First-principles data

We ran r²SCAN+rVV10 on the band of the antisymmetric deformation of CH3 bonded to C (mixed with the scissor of CH2 bonded to two C; 2 modes per cell) at the reacting site before the step O-H* + O-Si(nPr)Cl2* → (O)2Si(nPr)Cl* + HCl (earlier: Si(nPr)Cl3 binds at O-H and loses Cl as HCl) on a-SiO₂ with 4.1 surface OH sites per nm² (cell covering 1.5 square nanometres) (remark: such values missed their lab check in r2SCAN+rVV10; one small patch, and a learned potential made the glass) and found that its lowest harmonic normal-mode frequency within the band is 1481 1/cm and its highest harmonic normal-mode frequency within the band is 1490 1/cm.